Calculated properties

A Re atom occupying a Hf lattice site in monoclinic HfO₂ (P2₁/c) (net spin 0 μB at charge -3 and 1 μB at charge -4, in a metastable form at charge -3) was studied in DFT-r2SCAN (remark: one charge is never the lowest (negative U); a lower electronic state was found; such barriers missed their lab check, and real ones can be far lower), where its ΔE_b for electron capture, q = -3 (classical, from potential energy curves along the configuration coordinate) equals 0.01 eV and its Marcus activation energy for electron capture by the defect in charge state -3 equals 0.01 eV.
An Al atom occupying a Zn lattice site next to an O vacancy in indium gallium zinc oxide (InGaZnO₄) (P2/m) (with its cations ordered, on the O site with 2 Ga + 2 Zn neighbours at a mean 2.03 Å, net spin 1 μB at charge +2 and 0 μB at charge +1, in a metastable form at charge +2) was studied in DD-r2SCAN (remark: one charge is never the lowest (negative U); the pair isn't bound at some charges; such barriers missed their lab check, and real ones can be far lower), where its ΔE_b for electron capture, q = +2 (classical, from potential energy curves along the configuration coordinate) equals 0.12 eV, its Marcus activation energy for electron capture by the defect in charge state +2 equals 0.05 eV, its classical barrier to hole trapping by the defect in charge state +1, from configuration-coordinate curves equals 0.17 eV and its Marcus activation energy for hole capture by the defect in charge state +1 equals 0.17 eV.
Interstitial Ir in beta-Si3N4 (P63/m) (net spin 0 μB at charge +3 and 1 μB at charge +2) was studied in HISS (remark: the carrier changes its orbital on the way; such barriers missed their lab check, and real ones can be far lower), where its classical barrier to hole trapping by the defect in charge state +2, from configuration-coordinate curves equals 0.03 eV and its Marcus activation energy for hole capture by the defect in charge state +2 equals 0.03 eV.
Within DFT-r2SCAN, a Nb interstitial defect in diamond cubic Si (net spin 1 μB at charge 0 and 0 μB at charge -1) (remark: from an extrapolated curve; such barriers missed their lab check, and real ones can be far lower) is found to have a classical barrier to hole trapping by the defect in charge state -1, from configuration-coordinate curves of 1.69 eV.
A Si self-interstitial in 4H-SiC (net spin 1 μB at charge +1 and 0 μB at charge 0) was studied in HISS (remark: a lower state was found; one charge is never the lowest (negative U); from an extrapolated curve; such barriers missed their lab check, and real ones can be far lower), where its classical barrier to hole trapping by the defect in charge state 0, from configuration-coordinate curves equals 1.70 eV.
A Cr atom occupying a Si lattice site in alpha-quartz SiO₂ (net spin 2 μB at charge 0 and 3 μB at charge -1) was studied in DD-r2SCAN (remark: from an extrapolated curve; such barriers missed their lab check, and real ones can be far lower), where its ΔE_b for electron capture, q = 0 (classical, from potential energy curves along the configuration coordinate) equals 1.41 eV.